orthorhombic Al2Ga2GeSb2Te in #16; G₀W₀@r2SCAN (with r2SCAN's spin-orbit coupling added); computed minimum direct band gap (G0W0+SOC): 1.23 eV; computed G₀W₀+SOC gap difference Eg(direct) − Eg(fundamental): 0.00 eV
orthorhombic AsOsPSi in #62; G₀W₀@r2SCAN (with r2SCAN's spin-orbit coupling added); computed minimum direct band gap (G0W0+SOC): 1.23 eV; computed G₀W₀+SOC gap difference Eg(direct) − Eg(fundamental): 0.25 eV